Calculated properties

| Formula | Space group | System | Theory | Remark | Result |
|---|---|---|---|---|---|
| pristine (-111) facet of monoclinic-phase HfO2 | - | ordered monolayer of the carboxylic acid C7H6O2 (R-COOH → RCOO* + H*, R = phenyl, H* on a surface anion) | optB88-vdW on rev-vdW-DF2 geometries | not checked against measurements; a small difference, which magnifies errors | ΔE per added molecule (2.29 → 4.58 molecules/nm², ΔE < 0 favorable) -2.3 eV |
| monoclinic P21/c Hf0.5Zr0.5O2 with 9.38% cation-site Zn doping and 4.69% of O sites vacant for charge compensation | - | stress-free, one quasi-random Zr15Hf14Zn3O61 cell | r2SCAN+rVV10 | not checked against measurements | pseudocubic short-axis length 5.137 angstrom; pseudocubic lattice parameter b_pc, with a_pc ≤ b_pc ≤ c_pc 5.152 angstrom; maximum pseudocubic lattice parameter 5.299 angstrom |
| wurtzite AlN | P63mc | interstitial N, charge +3 | r2SCAN meta-GGA | - | Bader charge on a single N atom at 0.0 Å from the defect centre -0.18 e; Bader charge on a single N atom at 1.1 Å from the defect centre -0.43 e; Bader charge on a single Al atom at 2.3 Å from the defect centre 2.40 e; average partial charge from Bader analysis of 2 aluminum atoms 2.4 Å away from the defect center 2.37 e; average partial charge from Bader analysis of 2 nitrogen atoms 2.6 Å away from the defect center -2.31 e; average partial charge from Bader analysis of 2 nitrogen atoms 2.7 Å away from the defect center -2.33 e |
| surface reaction MoO(C2H5)Cl2_ads → MoOCl2_ads + C2H5_ads over Mo(110) | - | - | harmonic transition-state theory on r2SCAN+rVV10//rev-vdW-DF2 | the same calculation in rev-vdW-DF2 missed its lab check on barriers; the saddle is mainly another motion than the bond's breaking; further bonds break past the saddle | log10 of the rate constant of the forward reaction in s⁻¹ at 200 °C 8.4; log10 of the rate constant of the forward reaction in s⁻¹ at 300 °C 9.0; log10 of the rate constant of the forward reaction in s⁻¹ at 400 °C 9.5; log10 of the site-normalized backward rate constant in s⁻¹ at unit coverages, 300 °C 7.0 |
| gaseous AuCl(vtms) | - | vtms: vinyltrimethylsilane | PBE0-D3(BJ) | - | Au-Cl bond length (central atom to ligand) 2.240 angstrom; shortest Au-C bond length (center to ligand) 2.145 angstrom; longest Au-C bond length, centre to ligand 2.154 angstrom; intrinsic atomic orbital charge on the central Au 0.58 e; atoms-in-molecules (AIM) charge of the central Au atom 0.34 e |
| gaseous Mo(SiH3O)(OH)F2 | - | - | ωB97M-V//ωB97X-D3(BJ) | - | ground-state spin degeneracy 2S+1 3 |
| deposition of TiSi2(s) from Ti(C6H6)2(g) and 2 SiH3N(CH3)2(g), releasing 2 C6H6(g), 2 CH3NCH2(g) and 4 H2(g) | - | - | rev-vdW-DF2 | this method missed its lab check, putting depositions too far uphill | ΔE_el for the reaction 1.01 eV; reaction free energy at 200 °C with each gas at 1 bar -2.36 eV; reaction free energy at 300 °C with each gas at 1 bar -2.97 eV; reaction free energy at 400 °C with each gas at 1 bar -3.58 eV |
| a-InGaZnO4 | - | O atom (neighbours Ga at 1.85 Å (which has 4 O), In at 2.09 Å (5 O), In at 2.23 Å (5 O); 2.83 Å from the defect) at an O vacancy (charge +2; the missing O was bonded to 3 In and 1 Ga; nearest metals In at 2.2 Å, Ga at 2.2 Å, In at 2.4 Å, In at 2.9 Å and Zn at 3.5 Å) | HSE06 on r2SCAN geometries | such values missed their lab check; a learned potential made the glass | NQCC C_Q for ¹⁷O -4.56 MHz; quadrupolar asymmetry 0.63 |